PET-OMat-S (machine-learned potential) gives rhombohedral ordered Mg0.2Cd0.2Hg0.6S [#160] a formation energy per atom of -0.48 eV/atom.
DFT-LDA predicts that hexagonal Y2Au2Te [#187] has a mean density of states in a window of roughly ±0.2 eV centred on EF of 0.973 states/eV per atom.